First-principles data

Q: What does r2SCAN+U give for LiMoO6Sr3 (space group C2/c)?
A: The average Li Bader charge is 0.91 e, the average Sr Bader charge is 1.59 e, the average Mo Bader charge is 2.58 e and the average O Bader charge is -1.38 e.

Task: estimate the r2SCAN+rVV10 result for CsPS2Se (space group Immm).
Answer: average Cs Bader charge 0.82 e, average P Bader charge 1.39 e, average Se Bader charge -0.31 e and average S Bader charge -0.95 e

Task: estimate the r2SCAN+rVV10 result for AgTa2Te4 (space group Pm).
Answer: average Ag Bader charge 0.16 e, average Ta Bader charge 1.10 e and average Te Bader charge -0.59 e

Q: What does r2SCAN+rVV10 give for NHS7 (space group Pnma)?
A: The average N Bader charge is -1.39 e, the average H Bader charge is 0.45 e and the average S Bader charge is 0.13 e.

Task: estimate the r2SCAN result for PrCd (space group Pm-3m).
Answer: average Pr Bader charge 1.13 e and average Cd Bader charge -1.13 e

Q: What does r2SCAN give for AlRh5Zn2 (space group I4/mmm)?
A: The average Rh Bader charge is -0.57 e, the average Zn Bader charge is 0.40 e and the average Al Bader charge is 2.04 e.

Task: estimate the r2SCAN result for La6SiZn5 (space group Cmmm).
Answer: average La Bader charge 1.17 e, average Zn Bader charge -1.05 e and average Si Bader charge -1.77 e

Q: What does r2SCAN give for Ca2Pd7GaP3 (space group I-4m2)?
A: The average Ca Bader charge is 1.44 e, the average Pd Bader charge is -0.31 e, the average Ga Bader charge is 0.63 e and the average P Bader charge is -0.46 e.